First-principles data

hydrogen interstitial (H_i) in amorphous In-Zn oxide with In:Zn = 1:3, Fermi energy at EC, chemical potential set by ½H2 by HSE06 (remark: a learned potential made the glass; not checked against measurements) → sample-to-sample standard deviation of the lowest-energy-site formation energy, charge state +1 0.24 eV, standard deviation of the per-sample minimum formation energy over sites for q = -1 (non-hydride configurations excluded at q = -1) 0.08 eV
ZrCp(NMe2)3 adsorbed on bare cubic TaN(100), distorted, coverage 0.65 per nm², intact by rev-vdW-DF2 (remark: the thin slab distorts; the surface is metastable, as it has a lower form) → closest bonding distance of adsorbate Zr to surface N 2.13 Å
regular Ge-Ge bond near the GeO2/Ge(001) interface, 1.1 Å into the Ge from interface 1, total charge +1, reaction: Ge-H-Ge → Ge-Ge + H on a nearby anion by r2SCAN (remark: one path at one site in one model; the products have a lower arrangement; not checked against measurements) → reaction energy -0.30 eV
aqueous-phase scission of the silicon–oxygen bond in SiF3-OSi(OH)3 (a molecular model for SiO2) by the F⁻ ion, 1 M etchant, 3 more waters treated explicitly, associative channel by r²SCAN-D4/SMD//B3LYP-D4 (remark: this method missed its lab check) → Gibbs free energy of the reactant complex relative to the separated reactants at 25 °C 4.4 kJ mol⁻¹, Gibbs free energy of the first intermediate (adduct) relative to the separated reactants at 25 °C -45.5 kJ mol⁻¹, Gibbs energy at 25 °C of the second transition state, where the silicon–oxygen bond forms, referenced to infinitely separated reactants -17.1 kJ mol⁻¹, G_rel of intermediate 2 (adduct, 25 °C, reference: reactants at infinite separation) -35.2 kJ mol⁻¹, Gibbs free energy change at 25 °C from the separated reactants to the third transition state (3 H transfers) -13.9 kJ mol⁻¹, relative free energy ΔG of the adduct INT3 at 25 °C with the separated reactants as reference -17.2 kJ mol⁻¹
amorphous In-Ga oxide (In:Ga = 1:2), O atom (bonded to 2 In and 1 Ga at 1.83 to 2.13 Å), defect-free, quenched sample 1 by LAK on r²SCAN geometries (remark: such values missed their lab check; a learned potential made the glass) → nuclear quadrupole coupling constant C_Q of ¹⁷O 5.50 MHz
gas-phase reaction IrF6 → IrF5 + F by r²SCAN-D4//PBE0-D3(BJ) (remark: not checked against measurements) → 298 K enthalpy of reaction 362.9 kJ mol⁻¹
Cu1 S2 [Pnnm], crystal structure from r2SCAN, cell edges c, a, b in order of increasing length by LAK + Boltzmann transport with a constant relaxation time (remark: the same calculation in r2SCAN missed its lab check on Hall coefficients for a constant mean free path) → weak-field ordinary Hall coefficient at 295 K with the magnetic field along the a axis 1.70 ×10⁻¹⁰ m³/C, normal Hall coefficient at 295 K (low field along b, negative for n-type conduction) 2.09 ×10⁻¹⁰ m³/C, RH (ordinary, B → 0, B ∥ c, T = 295 K, negative if electron-like) 2.90 ×10⁻¹⁰ m³/C, orientationally averaged weak-field ordinary Hall coefficient at 295 K 2.23 ×10⁻¹⁰ m³/C
3C-SiC [F-43m], Pd on C's site, charge +2, no free-carrier scattering, 1e20 defects/cm³ by PBEsol (partly with r²SCAN force constants) + T-matrix and Boltzmann transport (remark: the same calculation in r2SCAN missed its lab check on dopants that give free carriers; the defect's scattering is probably a little low; may not be converged in the phonon mesh; from a small supercell, whose images affect the defect strongly) → κ_lat at 300 K with the defect modeled as a pure force-constant perturbation 238 W/m-K